{"formula": "freestanding (111)-oriented monoclinic ZrO₂ (P21/c) thin film with a thickness of 2 cation layers", "case": "adsorbate density 4 H₂O/49 Å² on each face", "xc": "r2SCAN on r2SCAN+rVV10 geometries", "remark": "the same calculation in r2SCAN+rVV10 missed its lab check", "γ_surf (mean of both faces, relative to the crystal and free H2O at 0 K) [J/m^2]": -0.20, "mean H₂O uptake energy per molecule, relative to the adsorbate-free film (negative if downhill) [eV]": -1.163}